Computed values

crystal & symmetry & method & result \\
\hline
INi$_{2}$Th$_{2}$ & P6$_{3}$/mmc & r2SCAN+rVV10 & density 9.35 g/cc; energy relative to the most stable decomposition products 30 meV/atom; energy of cohesion 5.44 eV atom⁻¹; DOS at E$_{F}$ 0.67 per eV per atom \\
Na2CrO3 & Fddd & r2SCAN+U & density 3.92 g/cc; energy relative to the most stable decomposition products 62 meV/atom \\